First-principles data

formula & system & method & remark & lowest-formation-energy charge state across the whole amorphous La$_2$O$_3$ band gap [e] \\
\hline
oxygen interstitial close to the amorphous La$_2$O$_3$/amorphous SiO$_2$ interface & 2.0 Å into the amorphous SiO2 from interface 1, bonded to 1 La + 1 O + 1 Si at charge 0, bonded to 2 Si at charge -2 & TASK & one site in one model; shallow levels aren't counted; includes a wider rearrangement of the stack & -2 \\